Calculated properties

crystal & symmetry & functional & result \\
\hline
Zn5CuCa2 & Cmcm & r2SCAN meta-GGA & bulk resistivity times mean free path along the axis where the product is largest 22.6 ×10⁻¹⁶ Ω m² \\
Al3CoY & Pnma & r2SCAN meta-GGA & bulk resistivity times mean free path along the axis where the product is largest 48.0 ×10⁻¹⁶ Ω m² \\
CoW3B3 & Cmcm & r2SCAN meta-GGA & bulk resistivity times mean free path along the axis where the product is largest 25.5 ×10⁻¹⁶ Ω m² \\
TiHfCN & R3m & r2SCAN meta-GGA & bulk resistivity times mean free path along the axis where the product is largest 9.93 ×10⁻¹⁶ Ω m² \\
Ga2CoGd & Cmmm & r2SCAN meta-GGA & bulk resistivity times mean free path along the axis where the product is largest 66.1 ×10⁻¹⁶ Ω m² \\
Y2MgRh5Si2 & P4/mbm & r2SCAN meta-GGA & bulk resistivity times mean free path along the axis where the product is largest 76.9 ×10⁻¹⁶ Ω m² \\
RhY2Ge3 & Pmm2 & r2SCAN meta-GGA & bulk resistivity times mean free path along the axis where the product is largest 30.8 ×10⁻¹⁶ Ω m² \\
YSc12Al3 & P4/mmm & r2SCAN meta-GGA & bulk resistivity times mean free path along the axis where the product is largest 38.0 ×10⁻¹⁶ Ω m²; spin polarization P of the electric current 24 % \\
Al2CuRh4Fe & P4/mmm & r2SCAN meta-GGA & bulk resistivity times mean free path along the axis where the product is largest 14.8 ×10⁻¹⁶ Ω m²; spin polarization P of the electric current 45 % \\
La4BiTe2Se & P2/m & r2SCAN+rVV10 & bulk resistivity times mean free path along the axis where the product is largest 31.9 ×10⁻¹⁶ Ω m² \\
ordered Sn3AsTe0.5Se1.5 & C2/m & r2SCAN+rVV10 & bulk resistivity times mean free path along the axis where the product is largest 24.2 ×10⁻¹⁶ Ω m² \\
Co6MnCr5 & Cmmm & r2SCAN meta-GGA & bulk resistivity times mean free path along the axis where the product is largest 14.7 ×10⁻¹⁶ Ω m²; spin polarization P of the electric current 55 % \\
NiCo & R-3m & r2SCAN meta-GGA & bulk resistivity times mean free path along the axis where the product is largest 7.42 ×10⁻¹⁶ Ω m²; spin polarization P of the electric current 30 % \\
Ru2Sc & P6_3/mmc & r2SCAN meta-GGA & bulk resistivity times mean free path along the axis where the product is largest 14.5 ×10⁻¹⁶ Ω m² \\
Rh2LaGeP & P4/nmm & r2SCAN meta-GGA & bulk resistivity times mean free path along the axis where the product is largest 39.5 ×10⁻¹⁶ Ω m² \\
MoGe2 & P6_222 & r2SCAN meta-GGA & bulk resistivity times mean free path along the axis where the product is largest 513 ×10⁻¹⁶ Ω m² \\
GaZnHf2 & Amm2 & r2SCAN meta-GGA & bulk resistivity times mean free path along the axis where the product is largest 17.7 ×10⁻¹⁶ Ω m² \\
CuPt3Ca4 & Pmm2 & r2SCAN meta-GGA & bulk resistivity times mean free path along the axis where the product is largest 44.0 ×10⁻¹⁶ Ω m² \\
RuNb2B2 & P4/mbm & r2SCAN meta-GGA & bulk resistivity times mean free path along the axis where the product is largest 14.9 ×10⁻¹⁶ Ω m² \\
Ca2Pt2Ga3Sn & Cm & r2SCAN meta-GGA & bulk resistivity times mean free path along the axis where the product is largest 25.4 ×10⁻¹⁶ Ω m² \\
Co5La12Sb & Immm & r2SCAN meta-GGA & bulk resistivity times mean free path along the axis where the product is largest 46.6 ×10⁻¹⁶ Ω m² \\
CuAgSbTe3 & P2_1/m & r2SCAN+rVV10 & bulk resistivity times mean free path along the axis where the product is largest 35.3 ×10⁻¹⁶ Ω m² \\
Au5Cs8H & I-4 & r2SCAN meta-GGA & bulk resistivity times mean free path along the axis where the product is largest 74.9 ×10⁻¹⁶ Ω m² \\
NiIrPt & P4/nmm & r2SCAN meta-GGA & bulk resistivity times mean free path along the axis where the product is largest 9.16 ×10⁻¹⁶ Ω m² \\